DFT results

* CaFe2O4-type BaHo₂O₄: Boltzmann equation in the hybrid HSE06 share of the lattice thermal conductivity that is tunnelling between modes at 300 K by the Boltzmann equation in HSE06 6.96 %, ratio of the best direction's lattice thermal conductivity to the worst's at 300 K by the Boltzmann equation in HSE06 2.43, lattice thermal conductivity in its worst direction at 300 K by the Boltzmann equation in HSE06 3.71 W/(m K), mean width of the phonons, as a share of their frequency, at 300 K by the Boltzmann equation in HSE06 2.38 %, mean lattice thermal conductivity in HSE06 at 300 K 5.65 W/(m K)
* Ca2Fe2N3 [C2/m]: DFT-r2SCAN largest atomic moment 2.84 μB, magnetisation 0.00 T, lead of parallel spins over the best other order -519 meV per magnetic atom
* TlPbPS₄ [Pnma, no. 62]: r²SCAN+rVV10 formation energy -0.6 eV per atom
* Ag₂MgSiTe₄ [I4̄2m, no. 121]: Boltzmann equation in r²SCAN share of the lattice thermal conductivity that is tunnelling between modes in r2SCAN at 300 K 7.48 %, ratio of the best direction's lattice thermal conductivity to the worst's at 300 K by the Boltzmann equation in r2SCAN 1.39, lattice thermal conductivity in its worst direction at 300 K by the Boltzmann equation in r2SCAN 0.95 W/(m K), mean width of the phonons, as a share of their frequency, in r2SCAN at 300 K 3.9 %, mean lattice thermal conductivity at 300 K by the Boltzmann equation in r2SCAN 1.20 W/(m K)
* Ce₆WO₁₂ [R3̄, no. 148]: DFT-r2SCAN volume 15 Å³ per atom
* ScInS3 [I41/amd], (211) surface: DFT-r2SCAN (remark: may be polar) surface energy 0.6 J/m²
* Ga3AlN4 [Pm]: DFT-r2SCAN density 5.44 g/cm³, energy above competing phases 4 meV/atom, cohesive energy 4.78 eV/atom
* Hf₄C₂N [C2/m, no. 12]: Ziman's formula (on r²SCAN's electron-phonon coupling, with PBEsol's spin-orbit correction) rise of the phonon-limited resistivity with temperature at 300 K in r2SCAN, with any correction for spin-orbit coupling 0.433 % per K
* Sn₃W(PO₄)₆ [R3, no. 146]: DFT-HSE06 calculated band gap 4.2 eV
* Na₃Cd₂In₉ [Immm, no. 71], (130) slab: r²SCAN+rVV10 surface energy 0.6 J/m²
* V₅GaC₂ [P6₃/mmc, no. 194]: r²SCAN+rVV10 ratio of the second-greatest to the greatest of the three principal plasma energies 1, share of sunlight that a flat surface absorbs 43 %, transmittance of daylight through a film 10 nm thick 21 %, plasmonic quality −ε1/ε2 at 633 nm 0.00, reflectance at 633 nm 55 %, contrast of the reflectance between polarisations at 633 nm 3 points
* HfP2S6 [Fdd2]: BSE on r²SCAN linear dichroism of the S K edge 0.45 Mb, depth of the S K edge's first peak under the conduction band by the Bethe-Salpeter equation 1.1 eV